SevenNet-0+D3(BJ) (machine-learned potential) run on magnesium zinc cadmium oxide (Mg₈ZnCdO₁₀) (C2/m, monoclinic) finished: shear sound speed (polycrystalline) = 4.310 km s⁻¹, Debye temperature from elastic constants = 666.3 K
SevenNet-l3i5 (machine-learned potential) run on scandium gallium indium oxide (ScGaIn₂O₆) (R3, rhombohedral) finished: shear sound speed (polycrystalline) = 3.329 km s⁻¹, Debye temperature from elastic constants = 484.3 K